Within rev-vdW-DF2, HI adsorbed on Mo(110) precovered with 1.1 PhMe per nm² (1.75 nm² cell) (remark: this method missed its lab check on clean surfaces; an adsorbed state may be short-lived; the clean surface's cell may differ in width) is found to have a weakening of adsorption relative to the clean surface (positive if weaker) of 0.06 eV.